YAu₂InGa in P4/nmm, #129 by r²SCAN -> number of 4d electrons per yttrium atom in filled states 1.9, normalized first moment of the occupied Y 4d projected density of states about E_F -2.31 eV, number of 5d electrons per gold atom in filled states 9.6, normalized first moment of the occupied Au 5d projected density of states about E_F -5.19 eV, number of 5s electrons per indium atom in filled states 1.1, normalized first moment of the occupied In 5s projected density of states about E_F -6.02 eV
KNaAuP in P2₁/m, #11 by r2SCAN+rVV10 -> avg. Bader charge (K) 0.75 e, avg. Bader charge (Na) 0.82 e, avg. Bader charge (Au) -0.50 e, avg. Bader charge (P) -1.07 e
Mg₂Ag₆Zn₃ in C2/m, #12 by r²SCAN -> absorptive part of the interband relative permittivity at 0.5 eV 79, absorptive part of the interband relative permittivity at 0.75 eV 51, absorptive part of the interband relative permittivity at 1 eV 28, absorptive part of the interband relative permittivity at 1.25 eV 17, absorptive part of the interband relative permittivity at 1.5 eV 14, absorptive part of the interband relative permittivity at 2 eV 11
NaNiAsO₄ in R-3, #148 by r2SCAN+U -> number of 3d electrons per nickel atom in filled states 8.2, occupied Ni 3d band centre relative to the VBM -2.24 eV, number of 4s electrons per arsenic atom in filled states 0.5, occupied As 4s band centre relative to the VBM -8.71 eV, number of 4p electrons per arsenic atom in filled states 1.2, occupied As 4p band centre relative to the VBM -4.83 eV
Cu₂CdSnSe₂S₂ in C2, #5 by HSE -> computed minimum direct energy gap 0.86 eV, computed band gap with SOC 0.83 eV, computed spin-orbit-corrected direct band-gap energy 0.83 eV
CsAgTcCl₆ in P-31c, #163 by HSE -> computed E_gap 2.62 eV
Rb₃KZn₂Pb₂ in Pm, #6 by r2SCAN shifted to the HSE06 gap -> long-wavelength refractive index 3.40, high-frequency dielectric constant ε_∞ 11.6, RI at 589 nm 4.14, zero-frequency electronic birefringence Δn(0) 0.711, double refraction for 589 nm light 2.552, direct-transition absorption onset at α = 1 × 10⁴ cm⁻¹ 0.83 eV
ScTi₃Co₄ in P4/mmm, #123 by r²SCAN -> Bader volume averaged over Sc sites 9.9 Å3, Bader volume averaged over Ti sites 10.2 Å3, Bader volume averaged over Co sites 17.6 Å3
Ba₄Te₃F₂ in C2/m, #12 by r2SCAN+rVV10 -> effective hole mass along a direction tilted 12° from the normal to the b–c plane 0.40 m_0, b-axis hole mass m_h,b 1.5 m_0, valence-band hole effective mass at an angle of 12° to c 8.6 m_0
CaRuF₆ in R-3, #148 by r²SCAN -> Ru–F nearest-neighbor distance 1.92 Å, Ca–F nearest-neighbor distance 2.26 Å
Na₂Tl₃GaBr₆ in C2/m, #12 by r2SCAN+rVV10 -> DOS effective mass m_d* of the conduction band 0.66 m_0, electron effective density of states (Nc) at 300 K 1.3e+19 cm^-3, energy difference between the first and second conduction bands 0.26 eV, hole effective mass m_p* 0.56 m_0, m*_DOS,h 1.1 m_0, hole effective density of states (Nv) at 300 K 3e+19 cm^-3
Pd₈Ag₂Bi in C2/m, #12 by r²SCAN -> computed E_gap 0.00 eV